formula & space group & method & remark & bulk modulus B [GPa] & observed \\
\hline
trigonal GaBSb$_2$ & P3m1, No. 156 & DFT-LDA & - & 74 & - \\
monoclinic PtAgAu$_2$ & P2/m, No. 10 & EAM (force field) & - & 157 & - \\
Fe9CoPd2 & P4/mmm & MACE-MPA-0 (machine-learned potential) & - & 181 & - \\
tetragonal ordered Cd$_{0.8}$Hg$_{0.2}$Te & I$\bar{4}$, No. 82 & GGA-PBEsol & - & 42 & - \\
rhombohedral ScGaGeO & R$\bar{3}$m, No. 166 & MACE-MPA-0 (machine-learned potential) & doubtful: it relaxed to a cell whose proportions differ from the given one's by over 8% & 94 & - \\
tetragonal TiTaRu$_2$ & P4/mmm, No. 123 & GGA-PBE & - & 231 & - \\
cubic GeC$_7$ & P$\bar{4}$3m, No. 215 & GFN1-xTB (tight binding) & - & 383 & - \\
cubic Ba$_2$ZrPbO$_6$ & Fm$\bar{3}$m, No. 225 & optB88-vdW & - & 133 & - \\
ZnCd3Te4 & P-43m & r²SCAN & - & 43 & - \\
cubic nickel aluminate & Fd$\bar{3}$m, No. 227 & PET-OMat-S (machine-learned potential) & - & 186 & - \\
fcc platinum & - & r2SCAN+rVV10 & - & 284 & bulk modulus 278.3 GPa (fcc) \\
tetragonal ordered Ba$_{0.5}$Ca$_{0.5}$HfO$_3$ & P4/mmm, No. 123 & GGA-PBEsol & - & 175 & - \\